With r2SCAN meta-GGA, we obtain for Sc5PS4 (space group Immm, #71) a theoretical energy gap of 0.00 eV.